DFT results

r²SCAN+U run on Ba3VO5 (I4/mcm) finished: shear modulus = 35 GPa, Young's modulus = 92 GPa
r²SCAN+U run on LiMnTiO4 (P4322, No. 95) finished: shear modulus = 67 GPa, Young's modulus = 171 GPa
r²SCAN run on BaSrZrSnO6 (F-43m, No. 216) finished: shear modulus = 99 GPa, Young's modulus = 247 GPa
r²SCAN run on SrMg4In8 (I4/mmm, No. 139) finished: shear modulus = 14 GPa, Young's modulus = 37 GPa
r²SCAN run on LiPdBi (F-43m, No. 216) finished: shear modulus = 15 GPa, Young's modulus = 42 GPa
r²SCAN+rVV10 run on Fe4Co (I4/mmm, No. 139) finished: shear modulus = 98 GPa, Young's modulus = 252 GPa
r²SCAN+U run on TbMnO4 (I41/amd, No. 141) finished: shear modulus = 51 GPa, Young's modulus = 137 GPa
r²SCAN+D4 run on GaSe2 (P-1) finished: shear modulus = 13 GPa, Young's modulus = 33 GPa